According to r2SCAN molecular dynamics, the recoil ejection of Cl from the surface of Si(111):Cl (1 Cl on each outermost Si) (outermost Cl coordinated to 1 Si of the surface, one run after a 4.977 eV kick straight out along the normal, lateral cell area 1.15 nm², 0 K) has a highest force resisting the escape of Cl from the surface of 2.83 eV/Å, a height gained by the chlorine atom at the force maximum of 0.51 angstrom, an exit angle relative to the surface normal as the chlorine breaks free of 0 degrees, a lateral KE of the ejected Cl as it comes clear of 0.00 eV, a slab kinetic energy as the Cl atom clears the surface of 0.21 eV and a maximum atomic displacement in the slab as the Cl atom clears the surface of 0.43 angstrom.
At the r2SCAN molecular dynamics level, the recoil ejection of Cl from the surface of (100) surface of TiN, initially bare, with 1.4 chlorine atoms added per square nanometer (outermost Cl coordinated to 1 Ti of the surface, one run after a 4.477 eV kick straight out along the normal, lateral cell area 0.71 nm², 0 K) (remark: the fragment may still share charge with the slab where its flight was stopped) shows a highest force resisting the escape of Cl from the surface of 1.75 eV/Å, a height gained by the chlorine atom at the force maximum of 0.50 angstrom, an exit angle relative to the surface normal as the chlorine breaks free of 0 degrees, a lateral KE of the ejected Cl as it comes clear of 0.00 eV, a slab kinetic energy as the Cl atom clears the surface of 0.20 eV and a maximum atomic displacement in the slab as the Cl atom clears the surface of 0.14 angstrom.